[r²SCAN+rVV10] a shorted capacitor of wurtzite Al0.67Sc0.33N (0001) between Pd(001) electrodes, 8 cation planes thick, ordered alloy with zigzag chains of the rarer cation, fcc Pd strained to fit the film, abrupt single-domain model, planes counted from the interface that the polarization points away from (remark: not checked against measurements; the electrode is strained by up to 6.7%; an electrode reconstructed): layer-resolved out-of-plane cation–anion polar shift (cation layer 7) = 0.47 Å, layer-resolved out-of-plane cation–anion polar shift (cation layer 8) = 0.54 Å
[r²SCAN+rVV10] short-circuited Mo(110)/wurtzite Al0.67Sc0.33N(0001)/Mo(110) capacitor, 8 cation planes thick, ordered alloy with zigzag chains of the rarer cation, at -2% biaxial strain, bcc Mo strained to fit the film, abrupt single-domain model, planes counted from the interface that the polarization points away from (remark: not checked against measurements; the electrode is strained by up to 6.3%): layer-resolved out-of-plane cation–anion polar shift (cation layer 7) = 0.59 Å, layer-resolved out-of-plane cation–anion polar shift (cation layer 8) = 0.62 Å
[r²SCAN+rVV10] metal-ferroelectric-metal stack of (001)-oriented P4mm PbTiO3 and Cr(001) electrodes at zero bias, 16 cation planes thick, ending in TiO2 below and PbO above, bcc Cr strained to fit the film, abrupt single-domain model, polarized away from the top interface, planes counted from the interface that the polarization points away from (remark: not checked against measurements): layer-resolved out-of-plane cation–anion polar shift (cation layer 7) = 0.46 Å, layer-resolved out-of-plane cation–anion polar shift (cation layer 8) = 0.33 Å, layer-resolved out-of-plane cation–anion polar shift (cation layer 9) = 0.45 Å, layer-resolved out-of-plane cation–anion polar shift (cation layer 10) = 0.32 Å, layer-resolved out-of-plane cation–anion polar shift (cation layer 11) = 0.43 Å, layer-resolved out-of-plane cation–anion polar shift (cation layer 12) = 0.31 Å
[r²SCAN+rVV10] a shorted capacitor of wurtzite Al0.67Sc0.33N (0001) on Pt(111) and under Hf-ended HfN(111), 8 cation planes thick, ordered alloy with zigzag chains of the rarer cation, fcc Pt and rock-salt HfN strained to fit the film, abrupt single-domain model, polarized away from the top interface, planes counted from the interface that the polarization points away from (remark: not checked against measurements): layer-resolved out-of-plane cation–anion polar shift (cation layer 7) = 0.54 Å, layer-resolved out-of-plane cation–anion polar shift (cation layer 8) = 0.59 Å